DFT results

According to DFT-PBEsol, GaIn4P2As3 (space group Imm2) has a mixing enthalpy with respect to Imm2 Ga5P2As3 and Imm2 In5P2As3 of 6.880 meV atom⁻¹.